Calculated properties

Q: What does HSE06 give for the (10-10) surface of ScTi2Zn6 (space group P6/mmm) (6.4 Å film)?
A: The work function is 4.6 eV.